First-principles data

formula; system; method; remark; ⁶⁷Zn quadrupole coupling C_Q (eQV_zz/h) [MHz]; asymmetry parameter of the nuclear quadrupole interaction
non-crystalline Ga-Zn oxide of metal composition Ga:Zn = 1:5; Zn atom (bonded to 4 O at 1.91 to 2.04 Å), pristine structure from quench run 4; r2SCAN meta-GGA; "such values missed their lab check; a learned potential made the glass"; 22.3; 0.41